Computed values

When a surface In atom (bonded to 3 P, and to N of the adsorbate; 0.3 Å below the adsorbate-free surface's top heavy atom) beside intact adsorbed SiMe3(NHSiMe3) on bare InP(110) (coverage 0.68 per nm²) is calculated with r²SCAN+rVV10, the smallest bond length d(In–P) is 2.54 Å, the longest In–P bond is 2.58 Å and the d(In–N_ads) is 2.50 Å.